DFT results

Ga4NP2Sb [No. 115] by PBEsol → Debye temperature derived from elastic moduli 339.5 K
ZnSiN2 [No. 160] by PBEsol → Debye temperature derived from elastic moduli 666.2 K
ScPt2Cu [I4/mmm] by PBEsol → Debye temperature derived from elastic moduli 317.9 K
In3Ti [No. 139] by LDA → Debye temperature derived from elastic moduli 302.2 K
Zr2Sn [Cmmm] by PBEsol → Debye temperature derived from elastic moduli 296.7 K
MgScB4 [Pmma], 2 + 2 superlattice by PBEsol → Debye temperature derived from elastic moduli 1108 K
Sc2O2S [No. 71] by MACE-MPA-0 (machine-learned potential) → Debye temperature derived from elastic moduli 503.0 K
Sc2AsSe [No. 59] by r2SCAN → Debye temperature derived from elastic moduli 413.9 K
NbHfSiN [No. 160] by PBEsol → Debye temperature derived from elastic moduli 355.4 K
InCdCuS3 [No. 8] by r2SCAN → Debye temperature derived from elastic moduli 257.1 K
Ca3NF3 [No. 11] by PBEsol → Debye temperature derived from elastic moduli 480.0 K
TlGeSbI6 [No. 149] by PBEsol → Debye temperature derived from elastic moduli 96.47 K
PbSn3Si2 [No. 44] by PBEsol → Debye temperature derived from elastic moduli 225.5 K
Ag2CuSbTe4 [No. 65] by MACE-MPA-0 (machine-learned potential) → Debye temperature derived from elastic moduli 172.5 K
L11 PtPd [R-3m] by PBEsol → Debye temperature derived from elastic moduli 277.2 K
ordered Ba0.75Ca0.25Te [No. 123] by PBEsol → Debye temperature derived from elastic moduli 186.8 K
ordered Zn2Sn0.5Ge0.5O4 [No. 12] by rigid-ion Morse (force field) → Debye temperature derived from elastic moduli 473.3 K
BiAlScLiO6 [No. 146] by BEEF-vdW → Debye temperature derived from elastic moduli 510.9 K
Ba2SeH2 [No. 164] by PBEsol → Debye temperature derived from elastic moduli 228.0 K
NiMoGe [No. 187] by PBEsol → Debye temperature derived from elastic moduli 430.1 K
AlTlPAs [No. 8] by PBEsol → Debye temperature derived from elastic moduli 269.9 K
CaN2 [I4/mmm] by r2SCAN → Debye temperature derived from elastic moduli 555.6 K
BaLi4P2 [No. 166] by PBEsol → Debye temperature derived from elastic moduli 418.5 K
LaLuSi2O7 [C2] by PBEsol → Debye temperature derived from elastic moduli 425.8 K
PtMo2Ti [No. 216] by PBEsol → Debye temperature derived from elastic moduli 300.9 K
ordered Rb0.5Cs0.5YSe2 [No. 187] by PBEsol → Debye temperature derived from elastic moduli 231.5 K
ordered Zr0.25Ti0.75Si0.5Ge0.5 [No. 6] by PBEsol → Debye temperature derived from elastic moduli 508.3 K
ordered AlP0.4As0.6 [No. 44] by PET-OMat-S+D3(BJ) (machine-learned potential) → Debye temperature derived from elastic moduli 428.6 K
Zn5CdS4Se2 [No. 156] by HSE06 → Debye temperature derived from elastic moduli 297.8 K
AlGaLa [No. 187] by PBEsol → Debye temperature derived from elastic moduli 350.0 K
ordered Mg0.2Zn0.8Te [No. 82] by PBEsol → Debye temperature derived from elastic moduli 213.1 K
IrLiSe2 [No. 164] by GAM → Debye temperature derived from elastic moduli 248.8 K